NaCuNiF6 in Pc, transition: Curie; PBE+U linear response, Monte Carlo; linear-response Curie temperature TC 491 K
TlBiO2 in P2/c; r2SCAN+rVV10; elastic shear modulus 16 GPa; E 40 GPa
KMgAs in P63/mmc; HSEsol; E_f -0.64 eV atom⁻¹
RbKBi2O4 in C2; a fit to the RPA's screening (on r2SCAN's bands); range-separation parameter of the model dielectric function 1.26 Å⁻¹
NaLi5(CO3)3 in P31; HSE06; E_f -1.93 eV atom⁻¹
LiWN2 in R3m; r²SCAN; E_f -0.67 eV atom⁻¹
KPbF3 in R3c; GLLB-SC; band gap calculated with the GLLB-SC functional 7.05 eV
BeSnF4 in P4/n; rev-vdW-DF2; computed smallest direct bandgap minus fundamental bandgap of an isolated layer 0.00 eV; depth of the highest occupied state below the vacuum level in an isolated layer 6.71 eV; vacuum level offset ΔE_vac between the two sides of an isolated layer 0.00 eV; computed band gap increase from bulk to freestanding monolayer 1.01 eV; 2D magnetization M2D of a freestanding layer 0 μB per nm²